Calculations on Y4PdPt3 [Pmm2] with r2SCAN yield a nearest neighbours (Pd–Pt) of 2.86 Å, a nearest neighbours (Y–Pt) of 2.86 Å and a nearest neighbours (Y–Pd) of 2.92 Å. Calculations on C₄H₄N₄Cl₂ [P2₁/c] with r²SCAN+rVV10 yield an elastic constant (C44) of 10.6 GPa, an elastic constant (C55) of 3.1 GPa, an elastic constant (C66) of 6.8 GPa, an elastic constant (C15) of -0.6 GPa, an elastic constant (C25) of -0.8 GPa and an elastic constant (C35) of 9.4 GPa. Calculations on intermetallic CaAuZnGa₂ [Imm2] with r2SCAN yield a bulk modulus of 75 GPa. Calculations on intermetallic NiPt₅ [P4/mmm] with r2SCAN yield a sizes of spin moments (with spin-orbit coupling, Ni) of 1.05 μB and a net spin moment (with spin-orbit coupling) of 2.42 μB per formula unit.